Computed values

spinel magnesium indium selenide, gap: G0W0, wavelength: 589, thickness: 500 | r2SCAN+rVV10 | computed Kane energy at the minimum direct band gap: 0.00 eV
La2ZnPtO6 (space group P21/c), gap: HSE06, wavelength: 589, thickness: 500 | r2SCAN | computed Kane energy at the minimum direct band gap: 0.00 eV
Li3GaP2 (space group Cmce), gap: HSE06, wavelength: 589, thickness: 500 | r2SCAN+rVV10 | computed Kane energy at the minimum direct band gap: 0.00 eV
KTlCl$_2$ (space group P4/mmm, no. 123), gap: HSE06, wavelength: 589, thickness: 500 | r2SCAN+rVV10 | computed Kane energy at the minimum direct band gap: 2.01 eV
HeAlF3 (space group Pm-3m), gap: HSE06, wavelength: 157, thickness: 500 | r2SCAN+rVV10 | computed Kane energy at the minimum direct band gap: 8.86 eV
Na3PSe4 (space group P-421c), gap: G0W0, wavelength: 365, thickness: 500 | r2SCAN | computed Kane energy at the minimum direct band gap: 0.00 eV
GaRhI$_6$ (space group F222, no. 22), gap: HSE06, wavelength: 589, thickness: 500 | r2SCAN+D4 | computed Kane energy at the minimum direct band gap: 0.04 eV
Na$_2$MgIn$_2$S$_5$ (space group R3m, no. 160), gap: HSE06, wavelength: 589, thickness: 500 | r2SCAN+rVV10 | computed Kane energy at the minimum direct band gap: 0.00 eV
ZrI$_2$Cl (space group Pmmn, no. 59), gap: HSE06, wavelength: 589, thickness: 500 | r2SCAN+rVV10 | computed Kane energy at the minimum direct band gap: 0.03 eV
KSc$_2$InSe$_4$ (space group P2/m, no. 10), gap: HSE06, wavelength: 589, thickness: 500 | r2SCAN | computed Kane energy at the minimum direct band gap: 0.37 eV
orthorhombic yttrium manganite, gap: HSE06, wavelength: 589, thickness: 500 | r2SCAN+U | computed Kane energy at the minimum direct band gap: 0.00 eV
MnUF$_6$ (space group Fm$\bar{3}$m, no. 225), gap: HSE06, wavelength: 589, thickness: 500 | r2SCAN+U | computed Kane energy at the minimum direct band gap: 0.00 eV
TaVH2Se4 (space group P-6m2), gap: HSE06, wavelength: 589, thickness: 500 | r2SCAN+rVV10 | computed Kane energy at the minimum direct band gap: 0.10 eV
AcTeBr (space group Pnma, no. 62), gap: HSE06, wavelength: 589, thickness: 500 | r2SCAN+D4 | computed Kane energy at the minimum direct band gap: 0.00 eV
LiAgF$_4$ (space group C2/m, no. 12), gap: HSE06, wavelength: 589, thickness: 500 | r2SCAN | computed Kane energy at the minimum direct band gap: 0.03 eV
TiGeTe$_2$Se (space group Pnma, no. 62), gap: HSE06, wavelength: 589, thickness: 500 | r2SCAN+D4 | computed Kane energy at the minimum direct band gap: 0.02 eV
TlAgS (space group Pnma), gap: HSE06, wavelength: 589, thickness: 500 | r2SCAN | computed Kane energy at the minimum direct band gap: 0.21 eV
Y$_7$Te$_8$I$_5$ (space group Cm, no. 8), gap: HSE06, wavelength: 589, thickness: 500 | r2SCAN+D4 | computed Kane energy at the minimum direct band gap: 0.28 eV
CaHfPt$_2$Sb$_2$ (space group P$\bar{4}$m2, no. 115), gap: HSE06, wavelength: 589, thickness: 500 | r2SCAN | computed Kane energy at the minimum direct band gap: 3.50 eV
LiMnF4 (space group P1), gap: HSE06, wavelength: 589, thickness: 500 | r2SCAN+U | computed Kane energy at the minimum direct band gap: 0.00 eV
Ca$_2$CuZn$_2$P$_3$ (space group P6$_3$/mmc, no. 194), gap: HSE06, wavelength: 589, thickness: 500 | r2SCAN | computed Kane energy at the minimum direct band gap: 0.00 eV
AcAlF$_6$ (space group R$\bar{3}$m, no. 166), gap: HSE06, wavelength: 150, thickness: 500 | r2SCAN+rVV10 | computed Kane energy at the minimum direct band gap: 0.00 eV
magnesium chromite (MgCr$_2$O$_4$) (space group Fd$\bar{3}$m, no. 227), gap: HSE06, wavelength: 589, thickness: 500 | r2SCAN+U | computed Kane energy at the minimum direct band gap: 0.01 eV
TiSbI$_3$Cl$_4$ (space group P6$_3$mc, no. 186), gap: HSE06, wavelength: 589, thickness: 500 | r2SCAN+D4 | computed Kane energy at the minimum direct band gap: 0.05 eV